First-principles data

SrNiO2 in Cmcm, spins ferromagnetic; r²SCAN; highest spin moment of any atom 0.000 Bohr magnetons
Pb2SnI6 in P3m1, no. 156, (0001) biaxial strain, ε∥ = +4.5%, ε⊥ = 0; PBE0@PBE; calculated minimum direct band gap 3.442 eV